Computed values

1. orthorhombic GeIr₂O₅ (space group No. 26): DFT-r2SCAN net magnetization 0.00 μB per atom
2. monoclinic GaAl₂MoTe₆ (gallium aluminum molybdenum telluride) (space group No. 12): r2SCAN+rVV10 net magnetization 0.00 μB per atom
3. orthorhombic PtAu₂CrO₆ (platinum gold chromium oxide) (space group No. 65): r2SCAN+U net magnetization 0.07 μB per atom
4. tetragonal Sr₃Au₂O₄ (strontium gold oxide) (space group No. 137): DFT-r2SCAN net magnetization 0.00 μB per atom